Calculated properties

| Formula | System | Theory | Remark | Assigned motion's contribution to the vibrational band [%] |
|---|---|---|---|---|
| amorphous InGaZnO4 with 6.9 OH per nm² | band of the torsion of CH3 bonded to C (mixed with the skeletal bend at N bonded to two C and Si; one mode per cell) at the reacting site before the step O-H* + O-SiH2(NEt2)* → (O)2SiH2* + HNEt2 (earlier: SiH2(NEt2)2 binds at O-H and loses NEt2 as HNEt2), 1.2 nm² cell | r2SCAN+rVV10 | one small patch, and a learned potential made the glass | 38 |
| clean (0001) surface of ruthenium | band of the skeletal bend at Ru bonded to C and 9 Ru (mixed with the skeletal bend at CH2 bonded to C and three Ru; antisymmetric Ru-C stretch of CH2 bonded to C and three Ru; one mode per cell) at the reacting site after the step ZnEt2 → ZnEt* + Et*, in-plane cell area of 1.0 nm² | r2SCAN+rVV10 | the product may have lower forms | 38 |
| amorphous SiO2 with 4.1 OH per nm² | band of the bend of OH bonded to Si (mixed with the antisymmetric Si-O stretch of OH bonded to Si; the 3rd highest in wavenumber of 3 such; one mode per cell) at the reacting site after the step (O)2Hf(NEtMe)2* + H2O → (O)2Hf(NEtMe)(OH)* + HNEtMe (earlier: Hf(NEtMe)4 binds at O-H and loses NEtMe as HNEtMe, then the grafted group loses NEtMe as HNEtMe to another O-H), 1.5 nm² cell | r2SCAN+rVV10 | one small patch, and a learned potential made the glass; the product may have lower forms | 74 |
| clean (110) surface of molybdenum | band of the bend of CH bonded to two C and Mo (mixed with the C-C stretch of CH bonded to two C and Mo; bend of CH bonded to two C and two Mo; the highest in wavenumber of 3 such; one mode per cell) at the reacting site after the step C5H5* → C5H4* + H* (earlier: Cp is adsorbed alone), in-plane cell area of 1.1 nm² | r2SCAN+rVV10 | the product may have lower forms | 42 |
| one-third dissociated H2S monolayer on zinc-blende ZnS(110) (one molecule per surface Zn, fragments SH and H) | band of the wag of SH2 bonded to Zn (mixed with the rock of SH2 bonded to Zn; the higher in wavenumber of 2 such; one mode per cell) at the reacting site after the step S-H* + HfCl4 → S-HfCl3* + HCl, in-plane cell area of 1.2 nm² | r2SCAN+rVV10 | the product may have lower forms | 56 |
| AlN(10-10) with OH and H coadsorbed one per site on all first-layer Al and N atoms respectively | band of the bend of OH bonded to Al (mixed with the Al-O stretch of OH bonded to Al; one mode per cell) at the reacting site after the step O-H* + Hf(NMe2)4 → O-Hf(NMe2)3* + HNMe2, in-plane cell area of 0.9 nm² | r2SCAN+rVV10 | noisy force constants; the product may have lower forms | 72 |
| clean (111) surface of iridium | band of the antisymmetric deformation of CH3 bonded to C (mixed with the bend of CH bonded to two C and Pt; one mode per cell) at the reacting site after the step Pt(MeCp)Me3 → Pt(MeCp)Me2* + Me*, in-plane cell area of 1.0 nm² | r2SCAN+rVV10 | other bonds also changed, which the equation doesn't show; the product may have lower forms | 32 |
| hydroxylated α-Al2O3(0001), with 15.3 bridging OH per nm² | band of the bend of OH bonded to two Al (the 2nd highest in wavenumber of 3 such; 3 modes per cell) at the reacting site after the step Ru(chd)(CO)3 → Ru(chd)(CO)2* + CO (chd = 1,3-cyclohexadiene), 1.4 nm² cell | r2SCAN+rVV10 | the product may have lower forms; less sure, as it couples to atoms that were held | 77 |
| otherwise clean Si0.75Ge0.25(001)-2×1 | band of the bend of SiH bonded to Ge and two Si (mixed with the bend of SiH bonded to three Si; 2 modes per cell) at the reacting site before the step H* + H* → H2(g) (at the two atoms of one dimer (Si-H and Si-H)), in-plane cell area of 2.4 nm² | r2SCAN+rVV10 | - | 70 |
| clean (111) surface of rhodium | band of the rock of CH3 bonded to N (the 2nd highest in wavenumber of 3 such; one mode per cell) at the reacting site before the step NMe2* + H* → HNMe2 (earlier: HNMe2 dissociates at a bond to H), in-plane cell area of 1.0 nm² | r2SCAN+rVV10 | - | 79 |
| β-Si3N4(0001) with 6.0 NH2/nm² and 6.0 NH/nm² | band of the antisymmetric Mo-F stretch of F bonded to Mo (2 modes per cell) at the reacting site after the step N-MoF5* + N2H4 → N-MoF4(NHNH2)* + HF (earlier: MoF6 binds at N-H and loses F as HF; one surface proton had also moved), in-plane cell area of 1.5 nm² | r2SCAN+rVV10 | the product may have lower forms; less sure, as it couples to atoms that were held | 76 |
| Si(100)-(2×1), with one H on each dimer atom | band of the bend of CH bonded to two C (mixed with the C-C stretch of CH bonded to two C; the highest in wavenumber of 9 such; one mode per cell) at the reacting site after the step Si-H* + SiPh(OMe)3 → Si-SiPh(OMe)2* + MeOH, 1.2 nm² cell | r2SCAN+rVV10 | the product may have lower forms | 73 |